DFT results

DFT-PBEsol run on (110) CaInN surface [P4/nmm, no. 129], 10.2 Å film finished: work function = 3.56 eV
DFT (r2SCAN) run on (100) PtSnS surface [Pca21, no. 29], 6.1 Å film finished: ionization potential = 5.71 eV
DFT (r2SCAN) run on Ba5Cr5O14 [P-3m1], W substituting for Cr (site 3 of 3), 1 in 5 (remark: not the ground state) finished: net spin moment of the cell = 10 μB, largest spin moment on one atom = 2.532 μB
DFT (r2SCAN) run on Tl2CSe2S [Cc, no. 9] finished: density = 6.191 g/cm³, mean distance to the nearest neighbour = 2.244 Å, lattice constant c = 9.610 Å, β of the conventional cell = 117.6 °, mean distance from S to its nearest neighbour = 1.686 Å, mean distance from Se to its nearest neighbour = 1.879 Å
PET-OMat-S (machine-learned potential) run on CuPtBiS3 [P212121, no. 19] finished: energy of formation = -0.38 eV per atom
rVV10 run on InSbSTe2 [Pm, no. 6], two-dimensional (2D) nanosheet, 2 layers (remark: doubtful) finished: ionization potential = 5.57 eV
r2SCAN+D3(BJ) run on Sc6Si2GeBr6 [C2/m, no. 12] finished: volume = 24.4 Å³ per atom
DFT-PBEsol run on (100) LaZn4 surface [Cmcm, no. 63], 9.4 Å film finished: density of states within about 0.2 eV of the Fermi level = 0.710 states/eV per atom
DFT (LDA) run on (110) SrCO3 surface [Ama2, no. 40], 5.4 Å film finished: ionization potential = 5.78 eV
vdW-DF2 run on (11-20) Ni2CuAl2 surface [P3m1, no. 156], 7.9 Å film finished: density of states within about 0.2 eV of the Fermi level = 0.520 states/eV per atom
hybrid DFT (HSE06) run on Na4AgI5 [R-3m, no. 166], neutral Na-site vacancy (site 2 of 2), 30-atom cell, from the pure elements (remark: doubtful: it includes the strain energy of another functional's geometry) finished: defect formation energy = 3.72 eV
DFT (r2SCAN) run on MoWRu4Ni4 [Amm2] finished: density of states within about 0.4 eV of the Fermi level = 1.186 states/eV per atom, shear modulus (Hill average) = 108.8 GPa, Young's modulus (Hill average) = 288.6 GPa, energy of mixing from MoRu2Ni2 and WRu2Ni2 in the I4mm structure = -0.444 meV/atom, Poisson's ratio (Hill average) = 0.326, longitudinal speed of sound in a polycrystal = 5.947 km/s